Calculations on Te on As's site next to a vacancy of As in CuAu-I ordered InGaAs2 (P-4m2) (In and Ga in alternate (001) planes (the real alloy is mostly random), charge +2, atom: As with 2 Ga at 2.41 to 2.49 Å and 2 In at 2.64 to 2.67 Å, 4.0 Å from the defect) with PBEsol ΔSCF on r2SCAN geometries (remark: such values missed their lab check; one k-point can split like atoms by about 0.3 eV) yield an As 3d core-electron binding energy shift (ΔCEBE) relative to the pristine lattice of 0.50 eV.

With PBEsol ΔSCF on r2SCAN geometries, we obtain for a C-on-As substitution next to a Sn-on-Ga substitution in gallium arsenide GaAs (charge 0, atom: As with 3 Ga at 2.46 to 2.48 Å and 1 Sn at 2.64 Å, 2.6 Å from the defect) (remark: such values missed their lab check; one k-point can split like atoms by about 0.3 eV) an As 3d core-electron binding energy shift (ΔCEBE) relative to the pristine lattice of 0.16 eV.

Calculations on a C-on-As substitution next to interstitial H in aluminum arsenide AlAs (charge 0, atom: As with 4 Al at 2.40 to 2.48 Å, 3.5 Å from the defect) with r2SCAN ΔSCF (remark: such values missed their lab check; one k-point can split like atoms by about 0.3 eV) yield an As 3d core-electron binding energy shift (ΔCEBE) relative to the pristine lattice of 0.24 eV, an initial-state contribution to the As 3d core-level shift relative to the perfect crystal of 0.26 eV and a final-state term of the As 3d CLS (referenced to the defect-free bulk) of -0.02 eV.